We ran r2SCAN+rVV10 on the reaction GeCl3* + H* → GeCl2* + HCl(g) (elimination from an adsorbed fragment; the group's Cl leaves with the other site's H) at two bonded surface atoms (Ge-GeCl3 and Ge-H) on Ge(110) surface with all other surface sites capped by H (1.36 nm² supercell) and found that its R(Cl-H) in the transition-state geometry, new bond is 1.36 Å, its R(Ge-Cl) in the transition-state geometry, bond broken is 3.06 Å, its R(Ge-H) in the transition-state geometry, bond broken is 2.14 Å and its lower bound on the size of the imaginary frequency along the reaction coordinate at the TS is 72 cm^-1.